Y2InGa2 in P4/mbm by DFT (r2SCAN) => d_NN(Ga–Ga) 2.53 Å, distance between the nearest indium and gallium atoms 2.86 Å, distance between the nearest yttrium and gallium atoms 3.02 Å
orthorhombic Cs1 F6 Mo1 Pb1 in Imma, no. 74 by r2SCAN+U => formation energy -2.79 eV/atom